Simulation summary

NiAl₂S₄ (P4₁22) / DFT-r2SCAN / energy above the convex hull 0.0 meV atom⁻¹ / cohesive energy Ec 4.42 eV atom⁻¹ / theoretical density 3.28 g/cm³